[detailed balance with unit sticking on r²SCAN+rVV10//rev-vdW-DF2] HCHO/PtSi(011), Si-terminated, axes b < a < c (remark: the same calculation in rev-vdW-DF2 missed its lab check on binding energies): log10 of the desorption rate constant in s⁻¹ at 200 °C = -6.7, log10 of the desorption rate constant in s⁻¹ at 300 °C = -2.5, log10 of the desorption rate constant in s⁻¹ at 400 °C = 0.4
[rev-vdW-DF2] the reaction AlI4* → AlI3* + I* on Al-terminated γ-TiAl(110) (remark: this method missed its lab check; a reactant or product has no intact minimum): transition-state energy relative to the adsorbed reactant = 0.04 eV
[scalar-relativistic MP2] isolated neutral Be–Tc diatomic system, CM-frame energies, classical scattering off the repulsive wall of the lowest electronic state found (remark: not checked against measurements): momentum-transport cross section for collisions at 100 eV = 2.17 Å², momentum-transport cross section for collisions at 300 eV = 1.19 Å², momentum-transport cross section for collisions at 1000 eV = 0.533 Å², momentum-transport cross section for collisions at 3000 eV = 0.220 Å²
[LDA on r²SCAN geometries] aluminum nitride [P6₃mc, #186], (0001) intrinsic stacking fault with ...ABABCBCB... stacking, 2% biaxial compressive strain in the plane (remark: not checked against measurements): planar fault energy = 70.4 mJ/m²
[scalar-relativistic r²SCAN] isolated neutral C–Kr diatomic system, minimum-energy electronic state among those found: highest occupied orbital eigenvalue εH at 1.5 Å = -4.80 eV, highest occupied orbital eigenvalue εH at 1.6 Å = -4.90 eV, highest occupied orbital eigenvalue εH at 1.8 Å = -5.13 eV, highest occupied orbital eigenvalue εH at 2 Å = -5.38 eV, highest occupied orbital eigenvalue εH at 2.2 Å = -5.63 eV, highest occupied orbital eigenvalue εH at 2.4 Å = -5.85 eV
[r²SCAN+rVV10//rev-vdW-DF2] CC(O)C(O)O(ads) on Cu(111) (remark: the same calculation in rev-vdW-DF2 missed its lab check): formation energy E_f with respect to gaseous CH₄, H₂O and H₂ = 7.52 eV
[DFT (PBEsol)] Y₂Al₃Si₂ [C2/m, #12], r2SCAN-optimized geometry with lattice parameters b < c < a: mean Fermi velocity vF = 6.88 ×10⁵ m/s
[CCSD(T)//PBE0-D3(BJ)] the gas-phase reaction SiH3CH3 → SiHCH3 + H2 (remark: the same calculation in ωB97M-V missed its lab check on main-group barriers): Eyring activation enthalpy at 298 K (single step) = 257.4 kJ mol⁻¹
[CCSD(T)//ωB97X-D3(BJ)] the gas-phase ion-pair formation e⁻ + CH2FCHF → CH2FCH⁺ (rearranged) + F⁻ + e⁻, parent molecule: 1,2-difluoroethyl radical (remark: not checked against measurements): reaction threshold energy from thermochemistry at 0 K = 8.84 eV
[DFT (LDA)] polar orthorhombic (Pca21) ZrO2 with Y on 6.25% of the cation sites and compensating vacancies on 1.56% of the O sites, (001) film at +2% biaxial strain, one quasi-random Zr30Y2O63 cell, single domain, axis 1 the long one and 3 along the polarization as counted from fluorite (remark: not checked against measurements): piezoelectric coefficient e33 = -2.13 C/m², piezoelectric coefficient e31 = -1.82 C/m², piezoelectric coefficient e32 = -1.76 C/m², piezoelectric coefficient e15 = -0.35 C/m², piezoelectric coefficient e24 = 0.61 C/m²
[DFT (r2SCAN)] amorphous oxide with a metal composition of In:Ga:Zn = 1:2:1, Ga atom (bonded to 4 O; 3.76 Å from the defect) at an O vacancy (charge +2; the missing O was bonded to 2 Ga and 1 Zn; nearest metals Zn at 2.1 Å, Ga at 2.7 Å, Ga at 2.9 Å, Ga at 3.3 Å and Ga at 3.3 Å) (remark: such values missed their lab check; a learned potential made the glass; includes a lasting rearrangement of the glass): ⁷¹Ga quadrupole coupling constant (C_Q) = -10.6 MHz, EFG asymmetry parameter η = 0.41
[DFT (r2SCAN)] silicon, substitutional magnesium atom (Mg(Si)), energetically preferred configuration in each charge state: defect relaxation volume in charge state -2 at EF = E_VBM = 10.6 Å3, relaxation volume for q = -2, EF at the CBM = 16.3 Å3, change in formation energy per unit tensile biaxial strain in the (001) plane for charge state -2 with the Fermi level at the valence band maximum = -81 meV/%, strain derivative of the defect formation energy under uniaxial tension along [110], charge state -2, Fermi level at the VBM = -38 meV/%
[r²SCAN ΔSCF] monoclinic hafnium dioxide [P2₁/c, #14], silicon–magnesium complex (Si(Hf)–Mg(Hf)), charge -2, atom: Si with 4 O at 1.64 to 1.70 Å, part of the defect (remark: such values missed their lab check; the frozen core may make Si's shifts 10 to 20% too large): Si 2p core-level binding energy shift relative to substitutional Si on the Hf site in charge state 0 = -0.71 eV, Si 2p BE shift due to initial-state effects, relative to the Si-on-Hf defect at q = 0 = -0.76 eV, final-state contribution to the Si 2p core-level shift relative to Si on the Hf site in charge state 0 = 0.05 eV
[RPBE//r²SCAN+rVV10] fluorinated wurtzite ZnO(10-10), with 11.9 F per nm², reaction Zn(TMEDA)* + 2 F* → Zn vacancy + ZnF2(TMEDA)(g) (TMEDA = tetramethylethylenediamine) at a top Zn atom (originally bonded to 4 F and 1 O), 1.34 nm² cell (remark: not checked against measurements; a state may be metastable; the surface is metastable, as it has a lower form): desorption energy of the volatile etch product = 0.20 eV
[DFT (PBEsol)] rutile TiO₂ with 1 Ba_Ti and 2 H_i per 8-f.u. cell, stress-free monoclinic cell (Cm), most stable ordering examined, axes of the rutile prototype with a ≤ b, constant-strain values for one domain at 0 K (remark: the same calculation in r2SCAN+rVV10 missed its lab check; the rutile cell is partly reconstructed; undoped rutile TiO2 comes out much too soft): lowest principal static k-value = 14.8, middle principal value of the diagonalised static permittivity tensor = 35.0, static dielectric constant κ along the highest-permittivity principal axis = 58.9
[DFT (r2SCAN)] a-Al₂O₃/a-InGa₃Zn₂O₈ interface with a nearby oxygen vacancy, 1.7 Å into the amorphous InGa3Zn2O8 from interface 2, total charge +2, reaction: H in the O vacancy + H on a nearby anion → the vacancy + H2 (remark: one path at one site in one model; may include a change elsewhere in the stack; the reactants have a lower arrangement; not checked against measurements): activation barrier in the forward direction = 0.19 eV, EFS − EIS = -0.68 eV
[LAK on r²SCAN geometries] low-density a-InGaZnO₄ model with ρ = 5.24 g·cm⁻³, O atom (bonded to 2 In, 1 Ga and 1 Zn; to 2 In and 2 Zn without the defect; 2.02 Å from the defect) at an O vacancy holding one H (charge +1; as H on metal; the missing O was bonded to 2 In and 1 Ga; nearest metals In at 2.0 Å, Ga at 2.0 Å, In at 2.1 Å, Ga at 3.0 Å and In at 3.5 Å) (remark: such values missed their lab check; a learned potential made the glass): ¹⁷O QCC (C_Q) = 2.51 MHz
[B2GP-PLYP-D3(BJ)//ωB97X-D3(BJ)] the gas-phase dissociative electron attachment e⁻ + W(NtBu)(NMe2) → W(NtBu)⁻ + NMe2 (remark: not checked against measurements; a ground state's spin is unsure): reaction threshold energy from thermochemistry at 0 K = 3.06 eV
[rev-vdW-DF2] surface reaction MoOCl(ads) → MoO(ads) + Cl(ads) on the Mo/N-terminated (001) plane of β-Mo₂N (remark: this method puts whole depositions too far uphill): energy of reaction with all species adsorbed separately = 0.91 eV
[r²SCAN+rVV10] β-Ga₂O₃(010) slab in vacuum (10 cation layers, bulk space group C2/m), reference cell for hkl: 12.2 × 3.0 × 5.8 Å, adsorbate loading per face: 7 H₂O per 69 Å² (remark: not checked against measurements): effective coordination number (ECoN) of cation layer 1, counted from the surface (average of the two surfaces) = 4.9, effective coordination number (ECoN) of cation layer 2, counted from the surface (average of the two surfaces) = 4.9, effective coordination number (ECoN) of cation layer 3, counted from the surface (average of the two surfaces) = 4.9, effective coordination number (ECoN) of cation layer 4, counted from the surface (average of the two surfaces) = 4.9, effective coordination number (ECoN) of cation layer 5, counted from the surface (average of the two surfaces) = 4.9
[HSE06//r²SCAN+rVV10] fluorine-covered MgO(111) starting from 13.1 bridge-bonded F per nm², after 6.6 substitutions per nm² of one O by 2 F, 0.92 nm² supercell (remark: a rebuilt layer, which a real surface needn't reach): change in the vacuum level from the unmodified surface, with potentials aligned deep in the slab = 0.50 eV
[PBEsol on rescaled r²SCAN geometries] RhSi [P213], free-standing 0.54 nm thick (111) film, 8 atomic layers, unlike faces with the top one Rh-terminated and cut 0.81 Å above the next Si layer, 300 K, current along [1-21] (remark: not checked against measurements): ballistic conductance divided by width (Gb/W) = 2.67 G₀/nm, ballistic conductance per unit cross-sectional area = 0.383 ×10¹⁵ S/m², ballistic conductance per unit area normalised by its bulk value = 3.77, conductivity relative to bulk at the same constant relaxation time = 2.43
[RPBE on r²SCAN+rVV10 geometries] a shorted capacitor of polar (Pca21) Hf0.5Zr0.5O2 (111) between Ru(0001) electrodes, 6 cation planes thick, ordered alloy, hcp Ru strained to fit the film, abrupt single-domain model, polarization counted from cubic fluorite, with 1/2 F added for each outermost cation at its top interface, polarized away from the top interface (remark: not checked against measurements): change in conduction band offset at the top electrode relative to the stoichiometric interface = -0.05 eV
[ωB97M-V/SMD//B3LYP-D4 with no outer waters] aqueous conversion of [RuOF5]⁻ (octahedral, singlet) to [RuOF5]⁻ (octahedral, triplet) (remark: not checked against measurements; a closed shell was kept, though an open one is lower): ΔG° at 25 °C = 9.8 kJ mol⁻¹